orthorhombic YMnNi in Imma, #74 by r²SCAN → relative volume expansion due to spin polarization 11.38 %, unit-cell deformation Σ_M between spin-polarised and non-spin-polarised structures 6.80 %
orthorhombic NpNiB₄ in Pbam, #55 by r²SCAN → relative volume expansion due to spin polarization 4.33 %, unit-cell deformation Σ_M between spin-polarised and non-spin-polarised structures 0.83 %